* ordered Ta0.2Nb0.8Ru in P4/m: DFT-r2SCAN near-Fermi-level density of states (DOS, window half-width ≈ 0.2 eV) 0.721 states/eV per atom